Simulation summary

r2SCAN gives Cs2AgCuO4 [Amm2] a density of 4.49 g/cm³, an energy above competing phases of 9 meV/atom and a cohesive energy of 3.38 eV/atom.

r2SCAN gives BaCu$_2$ [P6/mmm] a density of 5.96 g/cm³, an energy above competing phases of 42 meV/atom, a cohesive energy of 3.26 eV/atom and a states at Fermi level of 0.44 per eV per atom.

LAK gives CaZnSi [Pnma] a net magnetic moment of 0.0 μB per atom.

r2SCAN+U gives Ti$_3$F$_{11}$ [C2] a theoretical band gap of 1.5 eV.

PBE predicts that LiRhGa2 [Fm-3m] has a density of 7.38 g/cm³, an energy above competing phases of -42 meV/atom, a cohesive energy of 3.69 eV/atom and a states at Fermi level of 0.41 per eV per atom.

PBE gives Dy$_3$Pt$_8$Sb$_4$ [P$\bar{4}$3m] a formation energy of -0.7 eV per atom.

r2SCANh predicts that MgBe2H6 [Cm] has a net magnetic moment of 0.0 μB per atom.

PBEsol predicts that LiYO$_2$ [Pnma] has a formation energy of -3.0 eV per atom.